Computed values

At the HSE12 level, a two-dimensional crystal of ZrSe2 [P6_3mc, no. 186] (3 layers) shows an effective mass of electrons of 0.38 m_0.